## the reaction Ru(CH2C(CH)CH2)* → Ru* + CH2C(CH)CH2* on Ru(0001)
harmonic transition-state theory on r2SCAN+rVV10//rev-vdW-DF2 results
remark: the same calculation in rev-vdW-DF2 missed its lab check on barriers
log10 of the forward rate coefficient in s⁻¹ at 200 °C: 5.0
log10 of the forward rate coefficient in s⁻¹ at 300 °C: 6.4
log10 of the forward rate coefficient in s⁻¹ at 400 °C: 7.4
log10 of the site-normalized backward rate constant in s⁻¹ at unit coverages, 300 °C: 8.4